ZrTi<sub>2</sub>VC<sub>4</sub> (#12), -3.6% biaxial strain in the (001) plane by PBEsol → cell volume per atom 9.8 Å³ per atom